compound	space group	case	functional	net spin moment of the cell [μB]	largest spin moment on one atom [μB]
ordered Sr0.5Ca0.5TiO3	I-42m	neutral vacant Ti site (VTi), 40 atoms/cell	DFT-PBE	4	0.363